DFT results

Calculations on cleavage on the (110) plane of ZnTe (F-43m) (cut between atomic planes 2.16 Å apart, with Zn and Te outermost on both sides) with PBEsol on rescaled r2SCAN geometries (remark: not checked against measurements) yield a relaxed work of separation (both faces together, in the 1×1 cell) of 0.677 J/m², a rigid work of separation (both faces together, unrelaxed) of 1.292 J/m² and a peak traction (in rigid separation, estimated at r2SCAN's peak opening) of 9.06 GPa.
Calculations on mode I cleavage on (001) in PdSi (Pnma) (MnP-type structure, axes b < a < c, with a stepped cut in a cell of 6.56 × 6.56 Å at 116°) with r2SCAN+rVV10 on r2SCAN geometries (remark: not checked against measurements) yield a relaxed work of separation (both faces together, for the lowest structure found in r2SCAN) of 3.19 J/m².
Calculations on mode I cleavage on (101) in BaTiO3 (P4mm) (tetragonal perovskite structure, cut between atomic planes 0.05 Å apart, with O outermost on both sides) with PBEsol on rescaled r2SCAN geometries (remark: not checked against measurements; in r2SCAN the structure is unstable, or nearly so, even before it's strained; may depend on the slab's thickness) yield a relaxed work of separation (both faces together, in the 1×1 cell) of 2.49 J/m² and a rigid work of separation (both faces together, unrelaxed) of 3.86 J/m².
With r2SCAN+rVV10 on r2SCAN geometries, we obtain for cleavage on the (311) plane of Pt (Fm-3m) (with a stepped cut in a cell of 2.79 × 9.24 Å) (remark: not checked against measurements) a relaxed work of separation (both faces together, for the lowest structure found in r2SCAN) of 4.74 J/m².
With r2SCAN+rVV10 on r2SCAN geometries, we obtain for brittle cleavage along a (111) sheet of Be solutes occupying Ir lattice sites in Ir (Fm-3m) (3.91 Be per nm² or 1 per 4 primitive cells of the plane, neutral cell, cut between atomic planes 2.22 Å apart) (remark: not checked against measurements) a relaxed work of separation (both faces together) of 5.95 J/m².